carbon bisulfide in P42/mnm; HSE06+D3; cell volume per atom: 31.0 Å³ per atom
ordered CoCl0.5I2.5 in Amm2; rev-vdW-DF2; cell volume per atom: 30.1 Å³ per atom